formula  case  functional  remark  result
monoclinic (P21/c) Hf0.75Zr0.25O2 with Si on 3.12% of the cation sites  stress-free, one quasi-random Hf23Zr8SiO64 cell  LDA  not checked against measurements  shortest lattice parameter of the pseudocubic cell 5.046 Å; intermediate pseudocubic lattice parameter 5.120 Å; long-axis lattice parameter of the pseudocubic cell 5.235 Å
clean 2×1-reconstructed Si(001) surface  band of the symmetric Si-Cl stretch of Cl bonded to Si (mixed with the Ge-Si stretch of Si bonded to three Cl and Ge; one mode per cell) at the reacting site after the step SiHCl3(g) → SiCl3* + H* (at the two atoms of one dimer (bare Ge and bare Ge)), 2.4 nm² cell  rev-vdW-DF2  not checked against measurements; the product may have lower forms  out-of-plane IR intensity per cell 26 km/mol
amorphous Ga-Zn oxide (Ga:Zn = 2:1)  O atom (bonded to 3 Ga at 1.86 to 1.94 Å), defect-free, quenched sample 3  r²SCAN with semicore states  such values missed their lab check; a learned potential made the glass  ¹⁷O C_Q 6.42 MHz
clean Ru(10-10) surface after uptake of 2.2 I atoms/nm²  removal of one surface atom as Ru(g), 0.92 nm² cell  RPBE//r²SCAN+rVV10  not checked against measurements; an upper bound; its electronic state is in doubt; r2SCAN+rVV10's magnetism here may be an artefact  lowest removal energy found among the sites, with any ligands supplied by the surface 7.06 eV